Within r²SCAN, an O atom (neighbours Ga at 1.87 Å (which has 3 O), In at 2.12 Å (4 O), In at 2.16 Å (4 O); 1.98 Å from the defect) at an O vacancy (charge +1; the missing O was bonded to 1 In, 1 Ga and 1 Zn; nearest metals Ga at 1.5 Å, Zn at 2.0 Å, In at 2.4 Å, Zn at 3.0 Å and In at 3.6 Å) in low-density a-InGaZnO₄ (ρ = 5.24 g/cm³) (remark: a learned potential made the glass; this form is never the stable one in HSE06) is found to have a net s spin on the atom (in its PAW sphere) of 0.006 electrons and a net p spin on the atom (in its PAW sphere) of 0.060 electrons.